r²SCAN run on In_i in amorphous Ru72B28, relaxed from the largest voids, site-averaged (remark: a learned potential made the glass) finished: net Bader charge on In in the relaxed resting position = 0.65 e, QTAIM atomic volume of In at the equilibrium position = 14.2 Å^3, magnetic moment of In at its equilibrium site = 0 Bohr magnetons, d_min(In–X) at rest, X = any neighbouring atom = 2.52 angstrom
r²SCAN run on Al3Ru2 in I4/mmm, #139, In incorporated on the Al sublattice (In_Al), lowest-energy inequivalent site finished: QTAIM atomic charge q(In) = 0.48 e, In magnetic moment = 0 Bohr magnetons, trace of the relaxation volume tensor = 6.9 Å^3, nearest In–Ru separation = 2.70 angstrom, nearest In–Al separation = 2.82 angstrom
r²SCAN run on diamond-cubic Ge in Fd-3m, In on Ge's site next to Sb on Ge's site, at the measured lattice, charge 0, atom: In with 3 Ge at 2.54 Å and 1 Sb at 2.74 Å, part of the defect finished: In Bader charge q (ground state) = 0.39 e
r²SCAN run on TiRu in Pm-3m, #221, In diffusing by the vacancy mechanism, Ti-site substitutional–vacancy pair, vacancy also on the Ti site finished: indium Bader net charge in the minimum-energy state = 0.35 e, magnetic moment of In in the lowest-energy state = 0 Bohr magnetons, defect relaxation volume in the ground state = -1.4 Å^3, shortest In-Ru distance in the lowest-energy state = 2.70 angstrom, shortest In-Ti distance in the lowest-energy state = 3.03 angstrom